Computed values

Crystal & System & Functional & Remark & E$_{kin}$ of the projectile at 57.8 fs [eV] & E$_{kin}$ of the projectile at 76.2 fs [eV] & E$_{kin}$ of the projectile at 132.5 fs [eV] & E$_{kin}$ of the projectile at 216.5 fs [eV] & E$_{kin}$ of the projectile at 258.5 fs [eV] & E$_{kin}$ of the projectile at 336.5 fs [eV] \\
\hline
Si0.5Ge0.5(100)-(2×1), with one Cl on each dimer atom & one impact of a neutral 25 eV Kr atom, incident along the normal, aimed at a point 0.1 Å from the highest Si atom, on a line that passes 0.64 Å from Cl 1.9 Å above the top and 0.10 Å from Si at the top, slab at 0 K, depths below the host's highest atom, negative above it & r²SCAN molecular dynamics & one trajectory, not a mean & 5.47 & 4.34 & 0.75 & 0.85 & 1.04 & 1.16 \\